First-principles data

At the DFT-PBEsol level, Mn2SeTe (space group P-6m2) (remark: doubtful) shows a density of states N(E) averaged over approximately E_F ± 0.2 eV of 0.206 states/eV per atom.
At the DFT-r2SCAN level, beta′-AgZn (space group Pm-3m) shows a density of states N(E) averaged over approximately E_F ± 0.2 eV of 0.233 states/eV per atom and a Fermi velocity averaged over the Fermi surface of 14.69 10⁵ m/s.
At the DFT-PBE level, Pb2HfTaO6 (space group P4/mmm) (-1% biaxial strain in the (001) plane) shows a density of states N(E) averaged over approximately E_F ± 0.2 eV of 0.325 states/eV per atom.
According to DFT (LDA), V3Mn3Sn2 (space group Pm) (at 5 GPa) (remark: doubtful) has a density of states N(E) averaged over approximately E_F ± 0.2 eV of 0.795 states/eV per atom, a spin polarisation in the vicinity of the Fermi level of 6.52 % and a maximum spin magnetic moment on a single atom of 1.828 Bohr magnetons.
According to rev-vdW-DF2, LuGe2 (lutetium germanide) (space group Cmmm) (+1% isotropic strain within the (100) plane) has a density of states N(E) averaged over approximately E_F ± 0.2 eV of 0.377 states/eV per atom, an E_strain of -0.883 meV per atom and an average in-plane normal stress (+ tensile, − compressive) of 1.002 GPa.
According to PBE+D3(BJ), InTe (indium telluride) (space group P63/mmc) has a density of states N(E) averaged over approximately E_F ± 0.2 eV of 0.341 states/eV per atom and a total-energy difference E − E_R3m of -11.30 meV per atom.
According to RPBE, Sc2Ag5Al (space group R-3m) (-2% uniaxial strain along [11-20]) has a density of states N(E) averaged over approximately E_F ± 0.2 eV of 0.612 states/eV per atom.
According to rev-vdW-DF2, the Zr-V-W compound ZrVW (space group Imma) (-1.5% (001) biaxial strain, out-of-plane dimension fixed) has a density of states N(E) averaged over approximately E_F ± 0.2 eV of 1.078 states/eV per atom, an E_strain of 10.06 meV per atom and an average in-plane normal stress (+ tensile, − compressive) of -6.603 GPa.